Ni substituting for Al in RuPdGaAl (F-43m) (25% Ni) was studied in vdW-DF-cx, where its near-Fermi-level density of states (DOS, window half-width ≈ 0.4 eV) equals 0.570 states/eV per atom.
Ba substituting for Ca in Ca2AgGa6Sn (C222) (1 in 6) was studied in HSE06 hybrid DFT, where its near-Fermi-level density of states (DOS, window half-width ≈ 0.4 eV) equals 0.196 states/eV per atom.
Within r²SCAN+SOC, a palladium substitutional on gold in Au₃Cu₂Zn₃ (P-62m, No. 189) (substituted fraction x = 1/9) is found to have a near-Fermi-level density of states (DOS, window half-width ≈ 0.4 eV) of 0.296 states/eV per atom.
An oxygen substitutional on nitrogen (site 1 of 2) in Ta₃CN₂ (P-6m2, No. 187) (substituted fraction x = 1/16) was studied in r2SCAN meta-GGA, where its near-Fermi-level density of states (DOS, window half-width ≈ 0.4 eV) equals 0.322 states/eV per atom.
Neutral cobalt on the gallium site (site 3 of 3) in Fe₃Co₂Ga₃ (R3m, No. 160) (supercell size: 48 atoms) was studied in DFT (PBEsol) (remark: doubtful), where its near-Fermi-level density of states (DOS, window half-width ≈ 0.4 eV) equals 0.876 states/eV per atom, its spin polarisation near the Fermi level equals -7.06 %, its M_tot per cell equals 4.537 Bohr magnetons and its largest local spin magnetic moment μ_spin equals 2.609 Bohr magnetons.
Within HSE06 hybrid DFT, a neutral vacant gallium site in Rh₆PtGa (C2/m, No. 12) (supercell size: 32 atoms) is found to have a near-Fermi-level density of states (DOS, window half-width ≈ 0.4 eV) of 0.812 states/eV per atom.
A copper substitutional on platinum in PtZn₃ (Pm-3m, No. 221) (substituted fraction x = 1/8) was studied in r²SCAN+rVV10, where its near-Fermi-level density of states (DOS, window half-width ≈ 0.4 eV) equals 0.272 states/eV per atom.
Within r2SCAN meta-GGA, NbNiB₂ (Pnma, No. 62) is found to have a near-Fermi-level density of states (DOS, window half-width ≈ 0.4 eV) of 0.363 states/eV per atom.